Compound & Symmetry & System & Method & Result \\
\hline
BeCdGe$_2$As$_4$ & #82 & Cl interstitial & the study of a defect (r2SCAN, against HSE06's band edges) & ΔH$_f$ of the defect at E$_F$ = E$_{VBM}$ + E$_g$/2 in its most favorable growth limit 3.20 eV; interstitial E$_f$ at E$_F$ = E$_g$/2 (elemental chemical potential) 1.12 eV \\
Ga$_2$BiP & #122 & Ge-for-P substitution & the study of a defect (r2SCAN, against HSE06's band edges) & ΔH$_f$ of the defect at E$_F$ = E$_{VBM}$ + E$_g$/2 in its most favorable growth limit 0.11 eV \\
β-ZnP2 & P21/c & Cr on P's site & the study of a defect (r2SCAN, against HSE06's band edges) & ΔH$_f$ of the defect at E$_F$ = E$_{VBM}$ + E$_g$/2 in its most favorable growth limit 2.94 eV \\
M'-type YTaO$_4$ & - & Sr-for-Y substitution & the study of a defect (r2SCAN, against HSE06's band edges, with one trapped carrier's self-interaction removed) & ΔH$_f$ of the defect at E$_F$ = E$_{VBM}$ + E$_g$/2 in its most favorable growth limit 0.43 eV \\
tetragonal SiS$_2$ & - & N-for-Si substitution & the study of a defect (r2SCAN, against HSE06's band edges) & ΔH$_f$ of the defect at E$_F$ = E$_{VBM}$ + E$_g$/2 in its most favorable growth limit 5.04 eV \\
ZnGaAlO$_4$ & #74 & Mn-for-Ga substitution & the study of a defect (r2SCAN, against HSE06's band edges) & ΔH$_f$ of the defect at E$_F$ = E$_{VBM}$ + E$_g$/2 in its most favorable growth limit -0.36 eV \\
Rb$_6$CdO$_4$ & #186 & N-for-O substitution & the study of a defect (r2SCAN+rVV10, against HSE06's band edges) & ΔH$_f$ of the defect at E$_F$ = E$_{VBM}$ + E$_g$/2 in its most favorable growth limit 2.60 eV \\
chalcopyrite BeSnP$_2$ & - & Cu-for-Sn substitution & the study of a defect (r2SCAN, against HSE06's band edges, with one trapped carrier's self-interaction removed) & ΔH$_f$ of the defect at E$_F$ = E$_{VBM}$ + E$_g$/2 in its most favorable growth limit 2.04 eV \\
Cu$_2$CdGeTe$_2$S$_2$ & #5 & Na interstitial & the study of a defect (r2SCAN, against HSE06's band edges) & ΔH$_f$ of the defect at E$_F$ = E$_{VBM}$ + E$_g$/2 in its most favorable growth limit 1.67 eV; interstitial E$_f$ at E$_F$ = E$_g$/2 (elemental chemical potential) -0.31 eV \\
ordered Ga$_{0.25}$Al$_{0.75}$N & #6 & Fe-for-Ga substitution & the study of a defect (r2SCAN, against HSE06's band edges) & ΔH$_f$ of the defect at E$_F$ = E$_{VBM}$ + E$_g$/2 in its most favorable growth limit 1.41 eV \\
beta-SnS & #63 & C interstitial & the study of a defect (r2SCAN+rVV10, against HSE06's band edges) & ΔH$_f$ of the defect at E$_F$ = E$_{VBM}$ + E$_g$/2 in its most favorable growth limit 3.32 eV; interstitial E$_f$ at E$_F$ = E$_g$/2 (elemental chemical potential) 3.32 eV \\
Sr2PtTiO6 & I4/m & interstitial Be & the study of a defect (r2SCAN, against HSE06's band edges) & ΔH$_f$ of the defect at E$_F$ = E$_{VBM}$ + E$_g$/2 in its most favorable growth limit 3.59 eV; interstitial E$_f$ at E$_F$ = E$_g$/2 (elemental chemical potential) -1.53 eV \\
CdGaON & #29 & Zn-for-Ga substitution & the study of a defect (r2SCAN, against HSE06's band edges, with one trapped carrier's self-interaction removed) & ΔH$_f$ of the defect at E$_F$ = E$_{VBM}$ + E$_g$/2 in its most favorable growth limit 2.64 eV \\
ordered Hf$_{0.5}$Zr$_{0.5}$O$_2$ & #115 & Si interstitial & the study of a defect (r2SCAN, against HSE06's band edges, with one trapped carrier's self-interaction removed) & ΔH$_f$ of the defect at E$_F$ = E$_{VBM}$ + E$_g$/2 in its most favorable growth limit -0.23 eV; interstitial E$_f$ at E$_F$ = E$_g$/2 (elemental chemical potential) -0.25 eV \\
M-fergusonite LuNbO$_4$ & - & Ni interstitial & the study of a defect (r2SCAN, against HSE06's band edges) & ΔH$_f$ of the defect at E$_F$ = E$_{VBM}$ + E$_g$/2 in its most favorable growth limit 1.52 eV; interstitial E$_f$ at E$_F$ = E$_g$/2 (elemental chemical potential) 1.52 eV \\
ordered Mg$_{0.2}$Hg$_{0.8}$S & #119 & P interstitial & the study of a defect (r2SCAN+rVV10, against HSE06's band edges) & ΔH$_f$ of the defect at E$_F$ = E$_{VBM}$ + E$_g$/2 in its most favorable growth limit 0.45 eV; interstitial E$_f$ at E$_F$ = E$_g$/2 (elemental chemical potential) 0.25 eV \\
MgIn$_2$N$_2$ & #166 & H interstitial & the study of a defect (r2SCAN, against HSE06's band edges) & ΔH$_f$ of the defect at E$_F$ = E$_{VBM}$ + E$_g$/2 in its most favorable growth limit 0.25 eV \\
ZnTa$_2$O$_6$ & #60 & Al interstitial & the study of a defect (r2SCAN, against HSE06's band edges) & ΔH$_f$ of the defect at E$_F$ = E$_{VBM}$ + E$_g$/2 in its most favorable growth limit -2.09 eV; interstitial E$_f$ at E$_F$ = E$_g$/2 (elemental chemical potential) -5.26 eV \\
LiSn$_2$P$_3$O$_{10}$ & #14 & Si-for-P substitution & the study of a defect (r2SCAN, against HSE06's band edges, with one trapped carrier's self-interaction removed) & ΔH$_f$ of the defect at E$_F$ = E$_{VBM}$ + E$_g$/2 in its most favorable growth limit 1.36 eV \\
Mg3Se2S & Cc & Pd on Mg's site & the study of a defect (r2SCAN+rVV10, against HSE06's band edges) & ΔH$_f$ of the defect at E$_F$ = E$_{VBM}$ + E$_g$/2 in its most favorable growth limit 1.89 eV \\
ordered Cd$_{0.75}$Zn$_{0.25}$Te & #121 & Ge-for-Te substitution & the study of a defect (r2SCAN+rVV10, against HSE06's band edges) & ΔH$_f$ of the defect at E$_F$ = E$_{VBM}$ + E$_g$/2 in its most favorable growth limit 1.98 eV; E$_{form}$ (lowest-energy defect site, midgap E$_F$, growth conditions favouring the defect) 1.98 eV \\
ordered Ga$_{0.25}$Al$_{1.75}$O$_3$ & #148 & Zn-for-Ga substitution & the study of a defect (r2SCAN, against HSE06's band edges, with one trapped carrier's self-interaction removed) & ΔH$_f$ of the defect at E$_F$ = E$_{VBM}$ + E$_g$/2 in its most favorable growth limit 0.24 eV \\
ordered In$_{0.875}$Al$_{0.125}$Sb & #216 & Co-for-Al substitution & the study of a defect (r2SCAN+rVV10, against HSE06's band edges) & ΔH$_f$ of the defect at E$_F$ = E$_{VBM}$ + E$_g$/2 in its most favorable growth limit 1.63 eV; E$_{form}$ (lowest-energy defect site, midgap E$_F$, growth conditions favouring the defect) 1.63 eV \\
Mg2Ge2As3P & C2 & interstitial Ag & the study of a defect (r2SCAN, against HSE06's band edges) & ΔH$_f$ of the defect at E$_F$ = E$_{VBM}$ + E$_g$/2 in its most favorable growth limit 1.60 eV; interstitial E$_f$ at E$_F$ = E$_g$/2 (elemental chemical potential) 1.60 eV \\
AgCuHgSnTe$_4$ & #82 & Fe interstitial & the study of a defect (r2SCAN, against HSE06's band edges) & ΔH$_f$ of the defect at E$_F$ = E$_{VBM}$ + E$_g$/2 in its most favorable growth limit 1.31 eV; interstitial E$_f$ at E$_F$ = E$_g$/2 (elemental chemical potential) 1.20 eV \\
InAl2P3 & Cc & interstitial Ag & the study of a defect (r2SCAN, against HSE06's band edges) & ΔH$_f$ of the defect at E$_F$ = E$_{VBM}$ + E$_g$/2 in its most favorable growth limit 1.80 eV; interstitial E$_f$ at E$_F$ = E$_g$/2 (elemental chemical potential) 1.80 eV \\
HgGaSbTe & #160 & Cu interstitial & the study of a defect (r2SCAN+rVV10, against HSE06's band edges) & ΔH$_f$ of the defect at E$_F$ = E$_{VBM}$ + E$_g$/2 in its most favorable growth limit 0.73 eV; interstitial E$_f$ at E$_F$ = E$_g$/2 (elemental chemical potential) 0.70 eV \\
zinc blende MgSe & - & Ga-for-Mg substitution & the study of a defect (r2SCAN+rVV10, against HSE06's band edges, with one trapped carrier's self-interaction removed) & ΔH$_f$ of the defect at E$_F$ = E$_{VBM}$ + E$_g$/2 in its most favorable growth limit 0.14 eV \\
sulphotsumoite (Bi$_3$Te$_2$S) & - & Cu interstitial & the study of a defect (r2SCAN+rVV10, against HSE06's band edges) & ΔH$_f$ of the defect at E$_F$ = E$_{VBM}$ + E$_g$/2 in its most favorable growth limit 0.10 eV; interstitial E$_f$ at E$_F$ = E$_g$/2 (elemental chemical potential) 0.10 eV \\
Zn$_2$HfO$_4$ & #12 & N interstitial & the study of a defect (r2SCAN, against HSE06's band edges) & ΔH$_f$ of the defect at E$_F$ = E$_{VBM}$ + E$_g$/2 in its most favorable growth limit 4.81 eV; interstitial E$_f$ at E$_F$ = E$_g$/2 (elemental chemical potential) 3.78 eV \\
Ga$_7$Te$_{10}$ & #155 & As interstitial & the study of a defect (r2SCAN+rVV10, against HSE06's band edges) & ΔH$_f$ of the defect at E$_F$ = E$_{VBM}$ + E$_g$/2 in its most favorable growth limit 1.34 eV; interstitial E$_f$ at E$_F$ = E$_g$/2 (elemental chemical potential) 1.13 eV \\
ordered Bi$_2$Te$_{1.5}$Se$_{1.5}$ & #160 & O interstitial & the study of a defect (r2SCAN+rVV10, against HSE06's band edges) & ΔH$_f$ of the defect at E$_F$ = E$_{VBM}$ + E$_g$/2 in its most favorable growth limit 1.39 eV; interstitial E$_f$ at E$_F$ = E$_g$/2 (elemental chemical potential) -0.54 eV \\